Simulation summary

bare cubic TaN(100), distorted versus amorphous SiO2 with 4.1 OH per nm², initial uptake of HfI4 with no inhibitor, precursor at 10 Pa
functional: transition-state theory on rev-vdW-DF2//r2SCAN+rVV10 (no better than guessing on published processes)
remark: this method missed its lab check on sticking probabilities; first steps on ideal surfaces, not a film's selectivity; one patch of a glass that a learned potential made; the reference surface relaxed to a lower form; the slab has a lower form; this approach missed its lab check on selectivity; uptake on TaN(100) may be too high
log10 of the uptake rate on TaN(100) over that on SiO2 at 150 °C: 0.0
log10 of the uptake rate on TaN(100) over that on SiO2 at 250 °C: 0.0
log10 of the uptake rate on TaN(100) over that on SiO2 at 350 °C: 0.2